{"compound": "SrAu2AgZn2", "space_group": "P-3m1, #164", "system": "(11-20)-oriented surface, 6.7 Å thick film", "method": "optPBE-vdW", "E_vac − EF [eV]": 3.88}
{"compound": "EuAgSeF", "system": "thin film exposing the (101) face, thickness ≈ 11 Å, S substituted for the outermost Se", "method": "GGA-PBEsol", "remark": "doubtful", "E_vac − EF [eV]": 3.58}
{"compound": "Ta2NbMo2S10", "space_group": "Cm, #8", "system": "atomically thin sheet, 2 monolayers", "method": "r²SCAN", "E_vac − EF [eV]": 6.06}
{"compound": "TaTi2SiC4", "space_group": "P3m1, #156", "system": "(11-20)-oriented surface, 8.2 Å thick film", "method": "GGA-PBEsol", "E_vac − EF [eV]": 3.63}